DFT (r2SCAN) run on Zr4IrGa (space group P4/mcc, no. 124) finished: calculated density = 8.46 g/cm³, energy relative to competing phases = 42 meV/atom, atomisation energy per atom = 6.06 eV/atom, density of states at the Fermi energy = 1.09 per eV per atom
r2SCAN+U+rVV10 run on CoH6C4O6 (space group P21/c, no. 14) finished: ΔHf = -0.86 eV/atom